Ca₂Rb₃Br₇ [I4/mmm] by hybrid DFT (HSE06) => calculated Eg^dir 5.55 eV
V₂Mg₂BaO₈ [R3̄] by r²SCAN+rVV10 => calculated density 4.23 g/cc, atomisation energy per atom 5.96 eV per atom
Cu3S8 [R-3] by r²SCAN+rVV10 => average volume per atom 17 Å^3/atom
RbSnIBr2 [P4/mbm] by r²SCAN+rVV10 => net magnetization 0.0 Bohr magnetons per atom
Cd₂Mg₂YLu₃ [P4̄m2] by DFT (r2SCAN) => shear elastic modulus 31 GPa, modulus of elasticity in tension 80 GPa
Bi₃MgScLi₄ [R3m] by hybrid DFT (HSE06) => calculated Eg^dir 0.86 eV
MoNiBa₂O₆ [P3̄m1] by r²SCAN+U => E_f -2.4 eV per atom
CoCO2Br2 [I-42d] by r²SCAN+rVV10 => E_f -0.9 eV per atom
ThTl₂F₆ [Pccm] by DFT (r2SCAN) => average volume per atom 24 Å^3/atom
WCoIr2 [Cmcm] by DFT (r2SCAN) => maximum on-site magnetic moment 1.57 μB, μ0M 0.00 T, magnitude of the spin polarization at the Fermi level 0.0 %, E(lowest non-FM order) − E(FM) -48 meV per magnetic atom
CuNaO₂ [R3̄m] by DFT (r2SCAN) => E_f -1.1 eV per atom
MoMnCl₆ [R3̄] by r²SCAN+U => maximum on-site magnetic moment 4.48 μB, μ0M 0.19 T, E(lowest non-FM order) − E(FM) -26 meV per magnetic atom